Calculated properties

Al1 Ba2 O6 Ta1 in Fm-3m was studied in PBEsol, where its atomic volume equals 12.5 Å³ per atom.